DFT results

- gas-phase reaction Hf(CH3)2Cp2 + Si(OH)2(OSiH3)2 → Hf(OSi(OH)(OSiH3)2)(CH3)Cp2 + CH4, second reactant: a molecular model of a geminal silanol; surface modeled: silica: transition-state theory with Eckart tunneling on r2SCAN-D4//ωB97X-D3(BJ) (remark: not checked against measurements) common logarithm of the high-pressure limiting rate coefficient in cm³ molecule⁻¹ s⁻¹ at 100 °C -17.8, common logarithm of the high-pressure limiting rate coefficient in cm³ molecule⁻¹ s⁻¹ at 200 °C -17.9, common logarithm of the high-pressure limiting rate coefficient in cm³ molecule⁻¹ s⁻¹ at 300 °C -18.0, common logarithm of the high-pressure limiting rate coefficient in cm³ molecule⁻¹ s⁻¹ at 400 °C -18.0